Calculated properties

formula & case & theory & remark & change in the same atom's Ru 3d binding energy on introducing the defect [eV] \\
\hline
amorphous SiO2 between Ru(0001) electrodes with 1.1 more O per nm² & Ru atom (bonded to 11 Ru at 2.64 to 2.73 Å and 1 Al at 2.77 Å; bonded to the added Al; 2.0 Å into the electrode from the electrode's outer plane) at Al on Ru's site (in the electrode's outer plane) in a stack & r2SCAN ΔSCF & atoms' shifts narrowly missed their lab check; one small model of the interface & -0.29 \\